* amorphous Ga-Zn oxide (Ga:Zn = 2:1), Zn atom (bonded to 4 O at 1.93 to 2.04 Å), defect-free, quenched sample 8: LAK on r2SCAN geometries (remark: such values missed their lab check; a learned potential made the glass) ⁶⁷Zn C_Q -20.0 MHz